| formula | space group | functional | remark | result |
|---|---|---|---|---|
| AgTe5 | Cmcm | r2SCAN+rVV10 | - | (ρλ)_max (worst transport axis) 17.1 ×10⁻¹⁶ Ω m² |
| monoclinic iron iridium antimonide (FeIrSb6) | C2/m, monoclinic | r2SCAN+rVV10 | - | cell volume per atom 24.5 Å3/atom |
| cubic copper diselenide | Pa-3, cubic | r²SCAN | - | average Bader charge of Cu 0.54 e; average Bader charge of Se -0.27 e |
| SnBF4 | P21/c | r²SCAN | elastically unstable | elastic stiffness constant C46 -2.2 GPa |
| ScZrSn2 | P2/c | r²SCAN | - | number of electrons in occupied 3d states per Sc atom 1.9; occupied Sc 3d band centre relative to E_F -1.65 eV; number of electrons in occupied 4d states per Zr atom 3.2; occupied Zr 4d band centre relative to E_F -1.86 eV; number of electrons in occupied 5s states per Sn atom 1.4; occupied Sn 5s band centre relative to E_F -7.92 eV |
| hexagonal niobium gold tin boride (Nb4AuSnB2) | P-6m2, hexagonal | r²SCAN | - | intensity reflection coefficient at 450 nm 49 %; intensity reflection coefficient at 550 nm 47 %; intensity reflection coefficient at 633 nm 47 %; intensity reflection coefficient at 650 nm 47 % |
| ScAl3Ge3 | R-3 | r²SCAN | - | V_zz(Sc) 0.51 ×10²¹ V/m²; η_Q(Sc) 0.00; Sc quadrupolar coupling constant C_Q (absolute value) 2.69 MHz; Sc NQR frequency ν_NQR (highest line) 0.576 MHz; V_zz(Al) -0.52 ×10²¹ V/m²; η_Q(Al) 0.76 |
| GaSnBrCl2 | P21/m | r2SCAN+rVV10 | - | calculated minimum vertical gap between the valence and conduction bands 3.09 eV; calculated fundamental gap including spin–orbit effects 2.95 eV |